PBEsol run on Ca4AsS2Cl (I4/mmm, #139) (remark: doubtful) finished: static εr = 13.2
PBEsol+U run on Gd3GaC (Pm-3m, #221) finished: D(E) averaged from about 0.2 eV below to about 0.2 eV above EF = 0.587 states/eV per atom, spin polarization ratio near the Fermi energy = -26.46 %, maximum site-projected spin moment = 6.913 Bohr magnetons
r²SCAN0 run on K2SnH6 (Fm-3m, #225) finished: average volume per atom = 15.3 Å^3/atom
SevenNet-l3i5 (machine-learned potential) run on SrLi2O2 (I41/amd, #141) finished: C44 = 38.72 GPa, polycrystalline Poisson's ratio ν (Hill average) = 0.265, isotropic aggregate VP = 6.031 km/s, S-wave velocity of the polycrystalline material = 3.411 km/s, Debye temperature from elastic constants = 468.7 K
r2SCAN run on Rh2Bi2SeS (P21, #4) finished: electron effective mass = 0.43 m0
r2SCAN run on Sc3ZnAl2 (P4/mmm, #123), under biaxial strain of -1.5% in the (110) plane finished: D(E) averaged from about 0.2 eV below to about 0.2 eV above EF = 0.501 states/eV per atom, E_strain = 5.451 meV atom⁻¹, ⟨σ∥⟩ (tension positive) = -3.146 GPa
MACE-MPA-0 (machine-learned potential) run on SnGe7Si4 (P1, #1), under biaxial strain of -0.8% in the (001) plane (remark: without LO-TO splitting) finished: top zone-centre optical mode = 403 cm^-1
PBEsol run on ZrPtAg2 (Cmcm, #63) finished: Debye temperature from elastic constants = 229.4 K
PBEsol run on Ba4Zn3Bi3 (Cm, #8) finished: incompressibility = 30 GPa
r2SCAN run on Hg3ZnS3Te (Pm, #6) finished: average of the 4 shortest interatomic distances from the Hg site = 2.621 Å
HSE06 run on InAl2AsPSb (C2, #5) finished: mean separation ⟨d⟩ between phosphorus and its 4 closest neighbors = 2.455 Å, mean separation ⟨d⟩ between arsenic and its 4 closest neighbors = 2.536 Å
PBEsol run on Al5Ga (C2, #5) finished: D(E) averaged from about 0.4 eV below to about 0.4 eV above EF = 0.237 states/eV per atom, highest Γ-point phonon frequency of the simulation cell = 416.6 cm^-1
optPBE-vdW run on AgAl4 (R-3m, #166) finished: average volume per atom = 16.9 Å^3/atom
HSE06 run on InGa3PSb2As (Pmm2, #25) finished: D_calc = 5.271 g/cm^3, mean nearest-neighbour distance = 2.514 Å, a-axis lattice constant = 4.223 Å, unit cell dimension b = 8.405 Å, lattice parameter c = 5.977 Å, mean separation ⟨d⟩ between arsenic and its 4 closest neighbors = 2.531 Å
MVS run on GdSH (P63/mmc, #194) finished: magnetic moment per atom = 2.33 μB/atom
HSE06 run on LuCuO2 (P63/mmc, #194) finished: theoretical minimum direct band gap = 4.126 eV